Computed values

Within RPBE, Pd impurity at the Σ5 (310)[001] symmetric tilt grain boundary in face-centered cubic Ir (solute coverage of one atom per 0.94 nm²) (remark: the same calculation in r2SCAN missed its lab check) is found to have a solute segregation energy to the lowest-energy site from a substitutional site in bulk Ir (negative if bound) of -0.59 eV.